DFT (LDA) gives WGe2 (I4/mmm) a lowest optical-branch frequency at the BZ center (negative for an imaginary mode) of 173.5 1/cm.
DFT-PBEsol gives cubic CaMnCr₄Se₈ (F4̄3m, cubic) a formation energy of -0.59 eV atom⁻¹.
optB88-vdW gives Sr4Ir4TlCdSi2 (I4mm) (remark: doubtful: it includes the strain energy of another functional's geometry) a formation energy of -0.47 eV atom⁻¹.
DFT-PBEsol gives TaAu (P4/mmm) a density of states N(E) averaged over approximately EF ± 0.4 eV of 0.748 states/eV per atom and a largest normal-mode wavenumber at the simulation cell's Brillouin-zone center of 166.0 1/cm.
mBEEF gives cubic MgTaF₆ (Fm3̄m, cubic) a density of states N(E) averaged over approximately EF ± 0.2 eV of 1.724 states/eV per atom.
GW (G0W0@HSE06) gives monoclinic InAl₇N₅AsP₂ (Pm, monoclinic) (+2% uniaxial strain along [010], other dimensions held) a theoretical Eg (direct) of 1.124 eV.
In experiments on GaAs (F-43m), the band gap is 1.42 eV (300 K, bulk). SCAN0 gives GaAs (P42/mnm) a theoretical band-gap energy of 2.10 eV.
OFR2 gives WC-type ZrTe (-0.75% uniaxial strain along [11-20]) a density of states N(E) averaged over approximately EF ± 0.2 eV of 0.151 states/eV per atom, a mean magnitude of the group velocity on the Fermi surface of 2.668 10⁵ m/s, an E_strained − E_unstrained of 0.386 meV/atom and an applied uniaxial stress (σ > 0 for tension) of -0.742 GPa.